When Lu4CGa2 (space group I4/mmm) is calculated with r2SCAN, the formation energy is -0.57 eV/atom.

We ran r2SCAN-L on ordered Zr0.5Ti0.5VPd6 (space group #139) (remark: doubtful: it includes the strain energy of another functional's geometry) and found that its formation energy is -0.43 eV/atom.

When ordered Zr0.75Ti0.25Se2 (space group #44) is calculated with PBEsol, the energy relative to the Cmmm order is 1.494 meV/atom.

We ran WC on CaYB2O6 (space group R-3) (remark: doubtful: it includes the strain energy of another functional's geometry) and found that its formation energy is -2.78 eV/atom.